First-principles data

Crystal	Space group	Case	measured	Functional	Remark	Result
TaNbC	No. 156	-	-	PET-OMat-S (machine-learned potential)	-	bulk modulus 220 GPa
tiemannite (mercury selenide)	-	(110) face, film 10.9 angstroms in thickness	-	rSCAN	-	electron affinity 4.98 eV
GeSi4C4Sn	Cm	-	-	PBE	doubtful	density of states within about 0.4 eV of the Fermi level 0.105 states/eV per atom
Al2B2N2AsP	No. 187	Te_P, 1-in-4 replacement	-	PBE+D3(BJ)	-	lattice constant a 3.238 Å; lattice constant c 12.82 Å; mean distance from the doped site to its 3 nearest neighbours 2.037 Å; change in volume per atom 0.587 %
tetragonal WO3	P4/ncc	Nb substituting for W, 1 in 8	-	PBEsol	doubtful	substitution energy 0.32 eV
WMo2S3Se3	No. 8	nanosheet, thickness 1 layer	-	PBE+D3(BJ)	-	electron effective mass 0.53 m_e
RuPt2RhNi2	No. 5	-	-	PBEsol	-	density 15.06 g/cm³; mean distance to the nearest neighbour 2.602 Å; lattice constant a 4.613 Å; lattice constant b 7.943 Å; lattice constant c 4.544 Å; β of the conventional cell 109.6 °
Al6As2PSb3	No. 8	-	-	SCAN	-	formation energy -0.37 eV/atom
Ti2HfCN2	No. 139	neutral Ti_Hf, 30-atom cell, chemical potentials of the pure elements	-	PET-OMat-S (machine-learned potential)	-	formation energy 0.00 eV
chalcopyrite cadmium tin arsenide	-	(110) face, film 6.5 angstroms in thickness	bulk CdSnAs2 (chalcopyrite, I-42d): band gap = 0.26 eV (298 K)	r2SCAN	-	theoretical smallest direct gap 0.801 eV
thortveitite-type indium germanate	No. 12	(110) face, film 10.6 angstroms in thickness	-	PBE	-	surface energy 0.74 J/m2
ordered Ba0.5Sr0.5F2	No. 31	(100) face, film 8.0 angstroms in thickness	-	HSE06@PBE	-	ionization potential 8.78 eV